DFT results

Crystal; Space group; Theory; Mean atomic volume [Å^3/atom]
AlZn2Zr; No. 123; r2SCAN; 16.5
Al5Pd2Ca; No. 71; r2SCAN; 18.2
CuCs2I3; No. 15; r2SCAN+rVV10; 43.1
In2Au6Mn; No. 136; r2SCAN; 18.1